Computed values

At the HSEsol level, the (110) facet of tetragonal Sc<sub>4</sub>TiN<sub>5</sub> (I4/mmm) (4.4 Å thick film) shows a work function Φ of 1.77 eV. According to r²SCAN, the (110) facet of tetragonal InAu<sub>2</sub>Sb (P4/mmm) (5.6 Å thick film) has a work function Φ of 4.37 eV. According to r²SCAN, the (110) surface of Mg4La5Al (P4/mmm) (8.2 Å film) has a work function Φ of 3.24 eV. According to GGA-PBEsol, the (001) facet of orthorhombic LaPtGa<sub>2</sub> (Cmcm) (8.6 Å thick film) has a work function Φ of 3.94 eV. At the GGA-PBEsol level, the (110) facet of tetragonal Y<sub>5</sub>PtTe<sub>4</sub> (I4/mmm) (8.9 Å thick film) shows a work function Φ of 3.17 eV. According to BLYP, a film, in (10-10) orientation, of PtAg<sub>5</sub> (t<sub>film</sub> ≈ 13 Å, surface ∥ parent {11-20}_hex, Au replacing the outermost Ag) has a work function Φ of 4.49 eV. According to HSE, the (010) surface of LaY2Ni4Zn2 (C2/m) (8.2 Å film) has a work function Φ of 3.30 eV. According to GGA-PBEsol, a film, in (110) orientation, of Y<sub>2</sub>CuGa (~7 Å thick) has a work function Φ of 3.69 eV. At the HISS level, a sheet of NbSn2S6 (C2/m) (1 layer) (remark: doubtful) shows a work function Φ of 5.89 eV. According to HSEsol, a film, in (001) orientation, of Ba<sub>4</sub>InO (film thickness ~9 Å, plane indexed on the ordered lattice, Sr replacing the outermost Ba atoms) (remark: doubtful: this k-mesh is coarse for a metal) has a work function Φ of 2.34 eV. According to HSE, the (11-20) surface of Y2PTe (P63/mmc) (6.1 Å film) has a work function Φ of 3.21 eV. At the r2SCAN+SOC level, the (010) surface of Sc6Te3SeS2 (C2/m) (17.4 Å film) shows a work function Φ of 3.13 eV.